When an atomically thin sheet of arsenic tritelluride (biaxial strain ε∥ = +2.4%) is calculated with WC, the ionization energy is 4.80 eV. When In3GaSe2S2 (P3m1, #156) (P = 1.5 GPa) is calculated with PET-MAD-S 1.6+D3(BJ) (machine-learned potential) (remark: without LO-TO splitting), the highest phonon wavenumber at q = 0 (without LO–TO splitting) is 304 cm^-1.